Calculated properties

According to GGA-PBEsol, W7Ta (Im-3m, cubic) (remark: doubtful) has a ΔE_mix vs. Im-3m W and Im-3m Ta of -52.01 meV atom⁻¹.